r²SCAN gives an O atom (of a hydroxyl; neighbours Ga at 2.00 Å (which has 5 O), Zn at 2.04 Å (5 O), In at 2.31 Å (5 O); H at 0.972 Å; 0.97 Å from the defect) at interstitial H (charge -1; as a hydroxyl; nearest metals Ga at 2.3 Å, Ga at 2.4 Å, Zn at 2.4 Å, In at 2.6 Å and Zn at 2.7 Å) in amorphous-phase InGaZnO$_4$ (remark: not checked against measurements; a learned potential made the glass; it may ionize in a larger cell; metals trap two of the electrons, and in HSE06 such forms are almost never as stable as charge +1; includes a lasting rearrangement of the glass; without the cell's charged background, about 0.2 eV higher per unit of positive charge; with the core hole its sign may differ) a ΔE$_B$(O 1s, initial state) with respect to the pristine-film O average of 0.48 eV and an initial-state chemical shift of the O 1s XPS binding energy from the same atom's defect-free value of 1.06 eV.